[DFT (PBEsol)] (010) Mg2Rh3Si surface (Cmmm), 19.0-Å-thick slab: surface energy = 2.0 J/m2
[r2SCAN meta-GGA] (010) MgHgZnTe3 surface (Cm), 6.7-Å-thick slab: surface energy = 0.3 J/m2
[PET-MAD-S 1.6 (machine-learned potential)] (100) ordered Cd0.2Zn0.8S surface (Imm2), 3.8-Å-thick slab: surface energy = 0.4 J/m2
[HSE06 hybrid DFT] (001) YAgSe2 surface (P-421m), 4.3-Å-thick slab: surface energy = 0.3 J/m2
[optPBE-vdW] AcOCl (P4/nmm), (100) surface, 8.4 Å film (remark: doubtful: it includes the strain energy of another functional's geometry): surface energy = 0.8 J/m2
[HSE06 hybrid DFT] (010) W3CrB4 surface (Imm2), 7.7-Å-thick slab (remark: doubtful: it includes the strain energy of another functional's geometry): surface energy = 3.6 J/m2
[MACE-MPA-0 (machine-learned potential)] (110) Rb3CoH6 surface (Fm-3m), 11.9-Å-thick slab: surface energy = 0.3 J/m2
[vdW-DF-cx] CsRbAuCl (R3m), (11-20) surface, 14.4 Å film (remark: doubtful: it includes the strain energy of another functional's geometry): surface energy = 0.3 J/m2
[r2SCAN meta-GGA] Zr2N (I41/amd), (001) surface, 9.5 Å film: surface energy = 1.8 J/m2
[EAM (force field)] (11-20) Co3PdNi2 surface (P3m1), 7.6-Å-thick slab: surface energy = 2.0 J/m2
[HSE06 hybrid DFT] RhCo2 (P4/nmm), (100) surface, 5.2 Å film (remark: doubtful: it includes the strain energy of another functional's geometry): surface energy = 2.1 J/m2
[HSE03+SOC] TaNbMoP3 (Cm), (010) surface, 9.8 Å film (remark: doubtful: it includes the strain energy of another functional's geometry): surface energy = 2.6 J/m2
[r2SCAN meta-GGA] (100) B19 NbPt surface, 9.2-Å-thick slab: surface energy = 2.3 J/m2
[r2SCAN meta-GGA] (10-11) Mn2Te3 surface (P63/mcm), 4.0-Å-thick slab (remark: doubtful: it includes the strain energy of another functional's geometry): surface energy = 0.3 J/m2
[PET-MAD-S 1.6 (machine-learned potential)] La3ZnIn2 (P-3m1), (10-10) surface, 9.4 Å film: surface energy = 0.8 J/m2
[DFT (PBEsol)] (111) RhIn2 surface (Fm-3m), 7.2-Å-thick slab: surface energy = 1.0 J/m2
[r²SCAN+SOC] Ru2Rh3Pt4 (C2/m), (100) surface, 21.8 Å film (remark: doubtful: it includes the strain energy of another functional's geometry): surface energy = 2.9 J/m2
[r²SCAN+SOC] La3In2Ga (P-3m1), (10-10) surface, 9.4 Å film (remark: doubtful: it includes the strain energy of another functional's geometry): surface energy = 0.9 J/m2
[DFT (PBEsol)] (11-20) NaAcTe2 surface (R-3m), 4.7-Å-thick slab: surface energy = 0.5 J/m2
[HSE03+SOC] (110) CaMgLa2 surface (P4/mmm), 5.7-Å-thick slab (remark: doubtful: it includes the strain energy of another functional's geometry): surface energy = 0.7 J/m2
[PET-OMAD-S (machine-learned potential)] NbW4Mo (C2/m), (100) surface, 15.5 Å film: surface energy = 3.6 J/m2
[BEEF-vdW] (100) Ca2Pt2In surface (C2/c), 9.7-Å-thick slab (remark: doubtful: it includes the strain energy of another functional's geometry): surface energy = 0.9 J/m2
[DFT (PBEsol)] (001) Au3Sn2Ge2 surface (C2/m), 12.5-Å-thick slab: surface energy = 0.8 J/m2
[r²SCAN+rVV10] (10-10) Zr3PtNi2Zn3 surface (P-62m), 12.0-Å-thick slab: surface energy = 2.4 J/m2
[TM] In2Al2BAs5 (R3m), (11-20) surface, 4.0 Å film (remark: doubtful: it includes the strain energy of another functional's geometry): surface energy = 0.4 J/m2
[PET-MAD-S 1.6 (machine-learned potential)] (010) Mg8Au3Sn2 surface (Cmmm), 6.8-Å-thick slab: surface energy = 0.8 J/m2
[DFT (PBEsol)] (001) PdAsS surface (P213), 5.9-Å-thick slab: surface energy = 0.6 J/m2
[HSE12s] (101) Zr4CoGa surface (P4/mcc), 8.3-Å-thick slab (remark: doubtful: it includes the strain energy of another functional's geometry): surface energy = 1.8 J/m2
[r2SCAN meta-GGA] (100) Tl4InBr5 surface (I4/m), 20.7-Å-thick slab: surface energy = 0.1 J/m2
[HSE06 hybrid DFT] (100) LaBi3 surface (I4/mmm), 11.8-Å-thick slab (remark: doubtful: it includes the strain energy of another functional's geometry): surface energy = 0.6 J/m2
[HSE03] Hf5AlPb2 (I4/mcm), (101) surface, 4.9 Å film (remark: doubtful: it includes the strain energy of another functional's geometry): surface energy = 1.5 J/m2
[DFT (PBEsol)] (110) ordered In0.5Al0.5S surface (C2/m), 15.2-Å-thick slab: surface energy = 0.6 J/m2